{"formula": "AlN(0001) with 0.75 F per top-layer Al atom", "case": "surface Al atom (bonded to 3 N and F; 1.8 Å below the adsorbate-free surface's top heavy atom; one of 2 alike) beside intact adsorbed NH3, θ = 1.00 nm⁻²", "xc": "HSE06 ΔSCF on r2SCAN+rVV10 geometries", "remark": "its lab check passed, but had no case like this; the slab has an unscreened polarization field; the slab's own field lowers the top's lines by roughly 0.55 eV against the substrate's; its calibration, in a metal, may not carry over; a bond of the surface opens", "core-level Al 2p3/2 binding energy (from the vacuum level of the adsorbate-free surface, calibrated to one measured line) [eV]": 80.99}
{"formula": "bare α-Al2O3(0001)", "case": "surface Al atom (bonded to 3 O, and to C and Co of the adsorbate; 0.5 Å above the adsorbate-free surface's top heavy atom) beside intact adsorbed dicobalt hexacarbonyl tert-butylacetylene, coverage 0.73 per nm²", "xc": "r2SCAN ΔSCF on r2SCAN+rVV10 geometries", "remark": "its lab check passed, but had no case like this; its calibration, in a metal, may not carry over; a bond of the surface opens", "core-level Al 2p3/2 binding energy (from the vacuum level of the adsorbate-free surface, calibrated to one measured line) [eV]": 79.25}